Simulation summary

Li4Al3GaSe8 [I-4m2] by MS-B86bl (remark: doubtful: it includes the strain energy of another functional's geometry) -> energy of mixing from LiGaSe2 and LiAlSe2 in the P-4m2 structure 0.399 meV/atom
Li4AlGa3Se8 [I-4m2] by HSE12 (remark: doubtful: it includes the strain energy of another functional's geometry) -> energy of mixing from LiGaSe2 and LiAlSe2 in the P-4m2 structure 0.377 meV/atom
Li2AlGaSe4 [P-42m] by HSE06 -> energy of mixing from LiGaSe2 and LiAlSe2 in the P-4m2 structure 0.585 meV/atom